First-principles data

## K₂PdNiH₆ (P-3m1)
r2SCAN meta-GGA results
density of states within about 0.2 eV of the Fermi level: 0.083 states/eV per atom